DFT results

Formula, System, Method, Remark, Thermochemical reaction threshold ΔE(0 K) [eV]
gas-phase ion-pair formation e⁻ + ZnMePh → ZnMe⁺ + Ph⁻ + e⁻, -, B2GP-PLYP-D3(BJ)//ωB97X-D3(BJ), not checked against measurements, 9.76
gas-phase dissociative ionization e⁻ + SnH2(PMe3) → SnH2 + PMe3⁺ + 2 e⁻, -, r2SCAN-D4//ωB97X-D3(BJ), not checked against measurements, 8.84
the gas-phase dissociative ionization e⁻ + InCl3(NHMe2) → InCl2(NHMe2) + Cl⁺ + 2 e⁻, -, B2GP-PLYP-D3(BJ)//ωB97X-D3(BJ), not checked against measurements, 16.93
gas-phase dissociative ionization e⁻ + NbCl4(NHMe) → NbCl4 + NHMe⁺ (rearranged) + 2 e⁻, -, r2SCAN-D4//ωB97X-D3(BJ), not checked against measurements, 8.81
the gas-phase dissociative electron attachment e⁻ + SiH2(CF3) → SiH2⁻ + CF3, -, ωB97M-V//ωB97X-D3(BJ), not checked against measurements, 1.58
gas-phase dissociative electron attachment e⁻ + MeCH=NH → CH3CHN + H⁻, parent molecule: ethanimine, r2SCAN-D4//ωB97X-D3(BJ), not checked against measurements, 2.92
gas-phase dissociative electron attachment e⁻ + SnH3(iPr) → SnH2(iPr) + H⁻, -, CCSD(T)//ωB97X-D3(BJ), not checked against measurements, 2.50
gas-phase dissociative electron attachment e⁻ + BH2(NMe2) → BH2⁻ + NMe2, -, ωB97M-V//ωB97X-D3(BJ), not checked against measurements; a ground state's spin is unsure, 5.43
the gas-phase dissociative ionization e⁻ + TiF2Cl2 → TiFCl2 + F⁺ + 2 e⁻, -, B2GP-PLYP-D3(BJ)//ωB97X-D3(BJ), not checked against measurements, 22.92
gas-phase ion-pair formation e⁻ + PMe2(OSiMe3) → PMe2⁺ + OSiMe3⁻ + e⁻, -, r2SCAN-D4//ωB97X-D3(BJ), not checked against measurements, 9.27
gas-phase DEA reaction GeHFCl + e⁻ → GeHCl⁻ + F, -, B2GP-PLYP-D3(BJ)//ωB97X-D3(BJ), not checked against measurements, 2.57
electron-attachment-induced cleavage of vapor-phase (CF3)2CO into neutral CF3C(O)CF2 and the atomic fluorine anion, parent molecule: hexafluoroacetone, CCSD(T)//ωB97X-D3(BJ), not checked against measurements, 1.50
the gas-phase dissociative electron attachment e⁻ + SnF4(py) → SnF4⁻ + pyridine, py: pyridine, PBE0-D3(BJ)//ωB97X-D3(BJ), not checked against measurements, -1.21
"electron-induced cleavage of a free In(SH)3 molecule into neutral In(SH)2, the SH⁺ fragment ion and 2 outgoing electrons", -, ωB97M-V//ωB97X-D3(BJ), not checked against measurements, 13.47
gas-phase DEA reaction HfHF2 + e⁻ → HfF2⁻ + H, -, CCSD(T)//ωB97X-D3(BJ), not checked against measurements, 2.03
gas-phase dissociative attachment (e + Sn(NH2)3 → NH2⁻ + Sn(NH2)2), -, r2SCAN-D4//ωB97X-D3(BJ), not checked against measurements, 0.74